{"compound": "orthorhombic Sb2Se3", "space_group": "Pnma", "system": "Y on Sb's site, on the 4c site with 6 Se neighbours at a mean 2.95 Å", "method": "HSE06", "highest stable charge q [e]": 2}